Co3Pd (P63/mmc) / DFT (r2SCAN) / average Bader charge of Co: 0.20 e / average Bader charge of Pd: -0.60 e